formula, space group, functional, result
Cs2AuH5, I4mm, r²SCAN, cell volume per atom 23 A^3/atom
AlN, P63/mmc, PET-OMat-S+D3(BJ) (machine-learned potential), relative energy vs. the wurtzite polymorph 269.6 meV atom⁻¹
SrMg2Bi2, I4/mmm, HSE06+BSE, median optical transition energy 2.463 eV
CoNiB2, Amm2, r2SCAN+rVV10, cell volume per atom 8 A^3/atom